At the PBEsol level, a Sb<sub>2</sub>Ti(1 0 1) slab (space group I4/mcm) (8.7 Å film) shows a surface energy of 1.08 J/m2.

At the PBEsol level, Zn substituting for Ga in a sheet of InGaTe2 (1 in 9) shows a work function of 5.08 eV.